First-principles data

Boltzmann equation in the hybrid HSE06 predicts that RhGaZnO₄ [Imma, #74] (temperature: 300) has an orientationally averaged κph at room temperature from the BTE with HSE06 force constants of 34.48 W/m-K, a HSE06 lattice thermal conductivity along the least conductive direction at room temperature of 31.0 W/m-K, a ratio of largest to smallest principal lattice thermal conductivity at room temperature from the phonon Boltzmann equation at the HSE06 level of 1.22, an avg. phonon linewidth/frequency (300 K, BTE, HSE06) of 0.88 % and a relative weight of the Wigner coherence term in κ_lat at room temperature (BTE with the HSE06 hybrid functional) of 0.94 %.
HSE06 gives GaCuGeSiP₄ [I4̄, #82] a theoretical Eg (direct) of 1.72 eV, a theoretical electronic band gap Eg with SOC included of 1.53 eV, a ρ of 3.92 g/cm^3 and a formation energy with respect to competing phases of 2 meV per atom.
r2SCAN gives a (201)-oriented TcMo₂Si surface [P4₂/mmc, #131] an electron work function of 4.55 eV.
r2SCANh gives Ga₂₆CdP₂₆S [R3m, #160] a theoretical band gap Eg of 2.15 eV.